{"compound": "Ti₄WCu₃", "space_group": "No. 123", "system": "-4.5% biaxial strain in (100), no Poisson relaxation", "method": "CHGNet 0.3.0 (machine-learned potential)", "strain energy E_s [meV atom⁻¹]": 54.76, "average in-plane stress (σ_xx + σ_yy)/2 (tensile > 0) [GPa]": -14.21}
{"compound": "Sc₄Fe", "space_group": "No. 87", "system": "uniaxial strain ∥ [001]: -1.5%", "method": "PET-OMat-S (machine-learned potential)", "strain energy E_s [meV atom⁻¹]": 1.658, "applied uniaxial stress (σ > 0 for tension) [GPa]": -1.631}
{"compound": "Ir₂Co₅", "space_group": "No. 166", "system": "(0001) in-plane biaxial strain of +0.75%", "method": "PET-OMat-S (machine-learned potential)", "strain energy E_s [meV atom⁻¹]": 2.096, "average in-plane stress (σ_xx + σ_yy)/2 (tensile > 0) [GPa]": 3.578}
{"compound": "scandium(III) telluride (Sc₂Te₃)", "space_group": "No. 70", "system": "shear strain of +3.6% between the [100] and [001] directions", "method": "DFT-PBEsol", "strain energy E_s [meV atom⁻¹]": 3.473, "tangential stress [GPa]": 1.083}
{"compound": "Co₄NiCu₃", "space_group": "No. 166", "system": "(101̄0) in-plane biaxial strain of -0.5%", "method": "PET-OMat-S (machine-learned potential)", "strain energy E_s [meV atom⁻¹]": 0.537, "average in-plane stress (σ_xx + σ_yy)/2 (tensile > 0) [GPa]": -1.550}
{"compound": "RbTaP₂O₈", "space_group": "No. 12", "system": "+1.5% strain along [001], no Poisson relaxation", "method": "PET-MAD-S 1.6 (machine-learned potential)", "strain energy E_s [meV atom⁻¹]": 0.355, "applied uniaxial stress (σ > 0 for tension) [GPa]": 0.468}
{"compound": "MgHfPtZn", "space_group": "No. 131", "system": "(001) in-plane biaxial strain of +1.2%", "method": "PET-OMAD-S (machine-learned potential)", "strain energy E_s [meV atom⁻¹]": 1.661, "average in-plane stress (σ_xx + σ_yy)/2 (tensile > 0) [GPa]": 1.363}
{"compound": "Cs2SiH6", "space_group": "Fm-3m", "system": "-1% uniaxial strain along [001]", "method": "MS2", "strain energy E_s [meV atom⁻¹]": 0.231, "applied uniaxial stress (σ > 0 for tension) [GPa]": -0.221}
{"compound": "Li₂ZnTi₃O₈", "space_group": "No. 198", "system": "(001) in-plane biaxial strain of -1.6%", "method": "DFT-PBEsol", "strain energy E_s [meV atom⁻¹]": 2.965, "average in-plane stress (σ_xx + σ_yy)/2 (tensile > 0) [GPa]": -2.956}
{"compound": "SiO2", "space_group": "I41/amd", "system": "+0.5% uniaxial strain along [100]", "method": "DFT-PBEsol", "strain energy E_s [meV atom⁻¹]": 0.178, "applied uniaxial stress (σ > 0 for tension) [GPa]": 0.569}
{"compound": "alpha-nitrogen (N)", "system": "-3.6% strain along [110], no Poisson relaxation", "method": "rev-vdW-DF2", "strain energy E_s [meV atom⁻¹]": 1.377, "applied uniaxial stress (σ > 0 for tension) [GPa]": -0.122}
{"compound": "NaB6C", "space_group": "Amm2", "system": "+2% biaxial strain in the (001) plane", "method": "MACE-MPA-0 (machine-learned potential)", "strain energy E_s [meV atom⁻¹]": 8.104, "average in-plane stress (σ_xx + σ_yy)/2 (tensile > 0) [GPa]": 7.860}
{"compound": "B₂SbAs", "space_group": "No. 8", "system": "uniaxial strain ∥ [100]: +1%", "method": "PET-OMAD-S (machine-learned potential)", "strain energy E_s [meV atom⁻¹]": 1.060, "applied uniaxial stress (σ > 0 for tension) [GPa]": 2.122}
{"compound": "ordered Rb₀.₅K₀.₅HSO₃", "space_group": "No. 1", "system": "+3% strain along [001], no Poisson relaxation", "method": "DFT-PBEsol", "strain energy E_s [meV atom⁻¹]": 0.571, "applied uniaxial stress (σ > 0 for tension) [GPa]": 0.765}
{"compound": "Pb5SnS5Se", "space_group": "Pm", "system": "+1% uniaxial strain along [100]", "method": "MS-PBEl", "strain energy E_s [meV atom⁻¹]": 0.228, "applied uniaxial stress (σ > 0 for tension) [GPa]": 0.378}
{"compound": "Nb4GaC3", "space_group": "P63/mmc", "system": "+0.8% biaxial strain in the (0001) plane", "method": "PET-MAD-S 1.6 (machine-learned potential)", "strain energy E_s [meV atom⁻¹]": 1.654, "average in-plane stress (σ_xx + σ_yy)/2 (tensile > 0) [GPa]": 2.540}
{"compound": "Zr2Si", "space_group": "I4/mcm", "system": "+2.4% uniaxial strain along [110], other dimensions held", "method": "CHGNet 0.3.0 (machine-learned potential)", "strain energy E_s [meV atom⁻¹]": 5.613, "applied uniaxial stress (σ > 0 for tension) [GPa]": 4.008}
{"compound": "AlBiS", "space_group": "No. 36", "system": "(001) in-plane biaxial strain of -1%", "method": "DFT (r2SCAN)", "remark": "doubtful", "strain energy E_s [meV atom⁻¹]": 1.526}
{"compound": "ordered PbSnS₁.₅Te₀.₅", "space_group": "No. 25", "system": "uniaxial strain ∥ [100]: -1.2%", "method": "DFT-PBEsol", "strain energy E_s [meV atom⁻¹]": 0.721, "applied uniaxial stress (σ > 0 for tension) [GPa]": -0.699}
{"compound": "RbCl₂", "space_group": "No. 139", "system": "+3% biaxial strain in (110), no Poisson relaxation", "method": "DFT-PBEsol", "strain energy E_s [meV atom⁻¹]": 4.454, "average in-plane stress (σ_xx + σ_yy)/2 (tensile > 0) [GPa]": 0.646}
{"compound": "BaSrZr2O6", "space_group": "Amm2", "system": "-2% biaxial strain in the (100) plane", "method": "SevenNet-0+D3(BJ) (machine-learned potential)", "strain energy E_s [meV atom⁻¹]": 13.28, "average in-plane stress (σ_xx + σ_yy)/2 (tensile > 0) [GPa]": -7.516}
{"compound": "CoPtNi₂Si₄", "space_group": "No. 6", "system": "uniaxial strain ∥ [100]: -2%", "method": "DFT-PBEsol", "remark": "doubtful", "strain energy E_s [meV atom⁻¹]": 3.448}
{"compound": "Au₃Cu", "space_group": "No. 59", "system": "(001) in-plane biaxial strain of -1.6%", "method": "EAM (force field)", "strain energy E_s [meV atom⁻¹]": 3.353, "average in-plane stress (σ_xx + σ_yy)/2 (tensile > 0) [GPa]": -2.335}
{"compound": "carbon (C)", "space_group": "No. 166", "system": "uniaxial strain ∥ [0001]: -0.5%", "method": "rVV10", "strain energy E_s [meV atom⁻¹]": 0.031, "applied uniaxial stress (σ > 0 for tension) [GPa]": -0.221}
{"compound": "CeNi₂P₂", "space_group": "No. 139", "system": "+1.6% biaxial strain in (100), no Poisson relaxation", "method": "PET-OMat-S (machine-learned potential)", "strain energy E_s [meV atom⁻¹]": 6.535, "average in-plane stress (σ_xx + σ_yy)/2 (tensile > 0) [GPa]": 4.310}
{"compound": "BZO (BaZrO₃)", "space_group": "No. 140", "system": "shear strain of +6.75% between the [110] and [001] directions", "method": "PET-OMat-S (machine-learned potential)", "remark": "doubtful", "strain energy E_s [meV atom⁻¹]": 18.25, "tangential stress [GPa]": 5.736}
{"compound": "CdMnSe₂", "space_group": "No. 8", "system": "(001) in-plane biaxial strain of -0.8%", "method": "PET-OMat-S (machine-learned potential)", "strain energy E_s [meV atom⁻¹]": 0.857, "average in-plane stress (σ_xx + σ_yy)/2 (tensile > 0) [GPa]": -0.627}
{"compound": "Ni₄SnSb", "space_group": "No. 99", "system": "shear strain of +1.5% between the [001] and [110] directions", "method": "MACE-MPA-0 (machine-learned potential)", "strain energy E_s [meV atom⁻¹]": 0.139, "tangential stress [GPa]": 0.211}
{"compound": "vanadium(III) oxide chloride (VOCl)", "system": "two-dimensional (2D) nanosheet, isotropic in-plane strain of +2.4%", "method": "PET-OMat-S (machine-learned potential)", "strain energy E_s [meV atom⁻¹]": 10.61, "mean normal membrane stress (tension positive) [N/m]": 3.159}
{"compound": "La3YLu2O9", "space_group": "P3m1", "system": "-3% biaxial strain in the (10-10) plane, other dimensions held", "method": "DFT-PBEsol", "strain energy E_s [meV atom⁻¹]": 25.81, "average in-plane stress (σ_xx + σ_yy)/2 (tensile > 0) [GPa]": -9.906}
{"compound": "D022 NbPd₃", "system": "(001) in-plane biaxial strain of -1.2%", "method": "PET-MAD-S 1.6 (machine-learned potential)", "strain energy E_s [meV atom⁻¹]": 4.185, "average in-plane stress (σ_xx + σ_yy)/2 (tensile > 0) [GPa]": -3.689}
{"compound": "Mn2Ge", "space_group": "P63/mmc", "system": "-2% uniaxial strain along [0001]", "method": "mBEEF", "remark": "doubtful", "strain energy E_s [meV atom⁻¹]": 5.619, "applied uniaxial stress (σ > 0 for tension) [GPa]": -1.938}